{"formula": "amorphous SiO2 with 4.1 F per nm²", "case": "ligand transfer F* + HI → I* + HF, which hands I to a top Si atom (originally bonded to 3 O and 1 F), 1.45 nm² cell", "xc": "transition-state theory on ωB97M-V//r2SCAN+rVV10 with a CCSD(T) cluster correction", "remark": "r2SCAN+rVV10 missed its lab check on barriers; one patch of a glass that a learned potential made; the surface is metastable, as it has a lower form", "log10 of the rate per vacant site in s⁻¹ for barrier crossing from the gas phase, 1 Torr and 150 °C": -21.7, "log10 of the rate per vacant site in s⁻¹ for barrier crossing from the gas phase, 1 Torr and 250 °C": -17.1, "log10 of the rate per vacant site in s⁻¹ for barrier crossing from the gas phase, 1 Torr and 350 °C": -14.0, "base-10 logarithm of the forward rate constant in s⁻¹ at 150 °C, with the adsorbed state as the initial state": -15.4, "base-10 logarithm of the forward rate constant in s⁻¹ at 250 °C, with the adsorbed state as the initial state": -10.2, "base-10 logarithm of the forward rate constant in s⁻¹ at 350 °C, with the adsorbed state as the initial state": -6.7}
{"formula": "otherwise clean (001) surface of GaAs in the β2(2×4) structure", "case": "reaction H2(g) + CH3* → H* + CH4(g) (exchange with a surface group; the molecule's H atom bonds to the surface group's C atom, and the rest of the molecule stays on the surface) at a surface Ga atom at the trench's edge, H* on an As next to the site, 2.55 nm² cell", "xc": "transition-state theory on r2SCAN+rVV10", "remark": "not checked against measurements", "log₁₀ of the rate of crossing the barrier from the gas, per free site, in s⁻¹, at p = 1 Torr and T = 400 °C": -7.0, "log₁₀ of the rate of crossing the barrier from the gas, per free site, in s⁻¹, at p = 1 Torr and T = 550 °C": -5.1, "log₁₀ of the rate of crossing the barrier from the gas, per free site, in s⁻¹, at p = 1 Torr and T = 700 °C": -3.8}